Compound, Case, Theory, Remark, QCC C_Q for In-115 [MHz], Asymmetry parameter of the nuclear quadrupole interaction
amorphous ternary oxide containing indium and gallium in a mole ratio of 1 to 5, "In atom (bonded to 5 O; 3.31 Å from the defect) at an O vacancy (charge +2; the missing O was bonded to 3 Ga; nearest metals Ga at 1.6 Å, Ga at 2.4 Å, Ga at 3.1 Å, In at 3.3 Å and Ga at 3.6 Å)", r²SCAN, "such values missed their lab check, which had only other elements; a learned potential made the glass; includes a lasting rearrangement of the glass", -182, 0.43